{"formula": "AgSnO₅As", "sg": "C2/c", "xc": "r²SCAN", "electron effective mass along b [mₑ]": 0.29, "electron mass 4° off the ab-plane normal [mₑ]": 0.32, "m_e* at 4° from a [mₑ]": 0.37}
{"formula": "C₁₅H₁₃NO₄", "sg": "P1̄", "xc": "r2SCAN+rVV10", "effective mass of conduction electrons along a direction inclined 8° to the reciprocal lattice vector a* [mₑ]": 1.9, "electron m* at 8° relative to [011] [mₑ]": 21}
{"formula": "AuCuCs₂Br₂Cl₄", "sg": "I4/mmm", "xc": "r2SCAN+rVV10", "m_e* in the ab plane [mₑ]": 0.25}
{"formula": "Mg₄CuO₅", "sg": "C2/m", "xc": "r²SCAN", "electron effective mass along b [mₑ]": 1.3, "electron m* at 13° relative to [101̄] [mₑ]": 36}
{"formula": "GdSb5O12", "sg": "R-3m", "xc": "r²SCAN", "m_e* in the ab plane [mₑ]": 18, "conduction-band effective mass along c [mₑ]": 11}
{"formula": "AuNa₅As₂", "sg": "R3̄m", "xc": "r²SCAN", "m_e* in the ab plane [mₑ]": 0.47, "conduction-band effective mass along c [mₑ]": 0.87}
{"formula": "CaSr₂TeO₆", "sg": "R3̄", "xc": "r²SCAN", "m_e* in the ab plane [mₑ]": 0.55, "conduction-band effective mass along c [mₑ]": 0.49}
{"formula": "C₁₂H₁₀BrNO", "sg": "P1̄", "xc": "r2SCAN+rVV10", "effective mass of electrons at an angle of 24° to the crystallographic b axis [mₑ]": 2.3, "electron m* at 26° relative to [111] [mₑ]": 8.1, "electron m* at 14° relative to [11̄1̄] [mₑ]": 19}